{"formula": "TaPt3Ni", "sg": "C2/c", "case": "(001) surface, 4.4 Å film", "xc": "HSE12s", "calculated band gap E_g [eV]": 0.00}
{"formula": "InAl₄P₄As", "sg": "Imm2", "case": "neutral vacancy on the P sublattice (site 2 of 4), 30-atom supercell", "xc": "TM", "calculated largest energy gap near the Fermi level [eV]": 0.452}
{"formula": "(10-11)-oriented hexagonal diamond silicon surface", "case": "13.2 Å layer with hydrogen surface passivation", "xc": "TASK", "E_vac − E_VBM [eV]": 4.61}
{"formula": "MnRh₂S₄", "sg": "I4₁/amd", "xc": "PBEsol+SOC", "highest spin magnetic moment among all atomic sites [Bohr magnetons]": 3.910, "max. abs. orbital moment on a single atom [Bohr magnetons]": 0.014}
{"formula": "Sc3Sb2S", "sg": "P-3m1", "case": "(11-20) surface, 3.9 Å film", "xc": "DFT (PBEsol)", "D(E) averaged from about 0.2 eV below to about 0.2 eV above E_F [states/eV per atom]": 0.516}
{"formula": "Sr₂SnSb₂", "sg": "P4/mbm", "xc": "r2SCAN-L", "D(E) averaged from about 0.4 eV below to about 0.4 eV above E_F [states/eV per atom]": 0.543}
{"formula": "scheelite-type lithium scandium tetrafluoride", "xc": "DFT (PBEsol)", "calculated direct band gap [eV]": 6.395}
{"formula": "D022 NbPd₃", "case": "Ge substitutional on Nb, 1/9 substitution", "xc": "PET-OMat-S (machine-learned potential)", "substitution energy E_sub [eV]": 0.37}